{"formula": "an isolated pair of neutral Cs and Ir atoms", "case": "lowest electronic state found, spin-unrestricted", "xc": "scalar-relativistic MP2", "remark": "unlike r2SCAN's", "N↑ − N↓ at 2.2 Å separation": 0.00}